Calculated properties

RuIr (space group No. 51), (001) slab, 18.8 Å thick film by GGA-PBEsol => work function 5.43 eV
In3AlAs2Sb2 (space group No. 1), neutral vacancy on the indium sublattice (site 1 of 3), 32-atom supercell, elemental reference states by r²SCAN (remark: doubtful) => formation energy 2.79 eV
ilmenite nickel titanate by GGA-PBEsol (remark: not the ground state) => calculated widest gap near the Fermi level 0.796 eV, calculated gap between filled and empty levels 0.796 eV
Heusler ZrRu2Sn by GGA-PBEsol => density of states within about 0.4 eV of the Fermi level 0.204 states/eV per atom
BaSiSe3 (space group No. 12) by r2SCAN+SOC (remark: doubtful: it includes the strain energy of another functional's geometry) => formation energy -1.33 eV per atom
Ag4Au4Ga2Sb (space group C2/m) by r²SCAN (remark: doubtful: the cell and its end members may not have kept one structure) => energy of mixing from Au8Ga2Sb and Ag8Ga2Sb in the C2/m structure -35.93 meV/atom
La2AlSi (space group No. 11), (100) slab, 11.7 Å thick film by r2SCAN+D4 => work function 3.52 eV
La3Sn4Bi (space group No. 140), neutral vacancy on the bismuth sublattice, simulation box of 32 atoms by HSE06 => density of states within about 0.4 eV of the Fermi level 0.477 states/eV per atom
LuB2C (space group Pbam), (010) surface, 13.5 Å film by r²SCAN => mean distance to the nearest neighbour 1.793 Å, distance between the film's outermost nuclei 12.94 Å, shortest distance between two atoms 1.488 Å
chalcopyrite AgInS2 (space group I-42d), Ir substituting for In, 1 in 8 by HSE06 (remark: doubtful: a hybrid seldom loses a moment, so this one has probably kept a false state from its start) => calculated widest gap near the Fermi level 0.716 eV, calculated gap between filled and empty levels 0.000 eV, net spin moment of the cell 0.000 μB, largest spin moment on one atom 0.000 μB [measured: undoped AgInS2 (chalcopyrite, I-42d): band gap = 1.87 eV (direct)]
Y4Cu2ZnGa (space group No. 166), neutral gallium-on-yttrium antisite (next to 4 Cu, 1 Ga and 3 Zn), simulation box of 32 atoms by GGA-PBEsol => density of states within about 0.4 eV of the Fermi level 0.804 states/eV per atom
Nb3SnS6 (space group No. 182), antimony dopant on a niobium site (site 2 of 2), 1 out of 12 by HISS => density of states within about 0.4 eV of the Fermi level 0.250 states/eV per atom
MgCd2Se3 (space group C2/m), (110) surface, 11.2 Å film by HSE06 => mean distance to the nearest neighbour 2.650 Å, distance between the film's outermost nuclei 10.46 Å, shortest distance between two atoms 2.493 Å
LaNiSiN (space group No. 129), neutral vacancy on the lanthanum sublattice, 32-atom supercell, elemental reference states by HSE06 (remark: doubtful: it includes the strain energy of another functional's geometry) => formation energy 4.85 eV
NiAg2CuO4 (space group No. 10), magnesium dopant on a nickel site, 1 out of 4 by GGA-PBEsol => density of states within about 0.4 eV of the Fermi level 0.465 states/eV per atom, spin polarisation near the Fermi level -11.64 %, net spin moment of the cell 4.209 μB, largest spin moment on one atom 0.569 μB
CrRhPt14 (space group No. 123), neutral vacancy on the platinum sublattice (site 2 of 5), simulation box of 32 atoms by GGA-PBEsol => mean outward shift of the defect site's first shell of neighbours -0.053 Å, largest shift of a host atom 0.067 Å